First-principles data

Compound; Symmetry; Functional; Result
C₁₃H₁₂F₃IN₂; P1̄; r²SCAN+rVV10; volume 10 Å³ per atom
AlAgSc₂; Fm3̄m; r²SCAN; "reflectance (450 nm) 44 %; reflectance (550 nm) 47 %; reflectance (633 nm) 49 %; reflectance (650 nm) 50 %"
Fe5Pt; Cmmm; r²SCAN; "shear modulus 83.5 GPa; Young's modulus 219 GPa; Poisson ratio 0.31; density 10.5 g/cm³; hydrostatic bulk modulus 195 GPa; universal anisotropy index 0.90"
C12H16ClN3O2S; P-1; r²SCAN + SOC; "valence spin splitting 0.00 meV; valence spin splitting coefficient α 0.00 eV Å; conduction spin splitting 0.00 meV; conduction spin splitting coefficient α 0.00 eV Å"